First-principles data

| formula | case | theory | remark | shift of the lowest split CBM level upon doping [eV] | spectral weight carried by the lowest level arising from the conduction-band-edge splitting [%] | dopant-induced shift of the second-lowest CBM sublevel [eV] | spectral weight carried by the second-lowest level arising from the conduction-band-edge splitting [%] |
|---|---|---|---|---|---|---|---|
| bulk AlSb (F-43m) in which 3.12% of the antimony sites are occupied by selenium (impurity density 5.4×10²⁰ cm⁻³) | periodically repeated neutral impurity, at the pure host's r2SCAN+rVV10 lattice constants, SOC not included | LAK on r2SCAN geometries | not checked against measurements; its carriers are neither clearly free nor bound; the conduction band edge is ill-defined | -0.120 | 48 | 0.065 | 48 |
| InAlP<sub>2</sub>:S (space group P-4m2) with S substituting 3.12% of P, [S_P] = 6.8×10²⁰ cm⁻³ | chemically ordered alloy, periodic neutral impurities, r2SCAN lattice of the undoped host, spin-orbit coupling neglected | LAK on r2SCAN geometries | not checked against measurements | -0.115 | 43 | 0.013 | 50 |
| R3m InGaZnO<sub>4</sub> with Sb substituted for 4% of the Zn atoms (4.9×10²⁰ cm⁻³) | crystalline, separate Ga and Zn layers, periodic dopants (q = 0, site sym. m), undoped r2SCAN cell, w/o SOC | TASK on r2SCAN geometries | not checked against measurements | -1.427 | 14 | 0.132 | 86 |
| cubic SiC (3C, F-43m) with 6.25% of the carbon atoms replaced by selenium (3.0×10²¹ cm⁻³) | neutral dopants on a regular lattice, r2SCAN cell of the dopant-free crystal, SOC off | LAK on r2SCAN geometries | not checked against measurements | -1.502 | 32 | 0.059 | 66 |
| cubic SrTiO3 (Pm-3m) with Hf on 3.7% of the Ti sites (6.2×10²⁰ cm⁻³) | periodic array of neutral dopants, at the undoped r2SCAN lattice, no spin-orbit coupling | LAK on r2SCAN geometries | not checked against measurements; forms that distort the whole host were lower | 0.021 | 89 | 0.239 | 10 |